Calculated properties

Calculations on BaSrSi [F-43m, #216] with MACE-MPA-0+D3(BJ) (machine-learned potential) (remark: without LO-TO splitting) yield a highest Γ-point phonon frequency of 176 1/cm.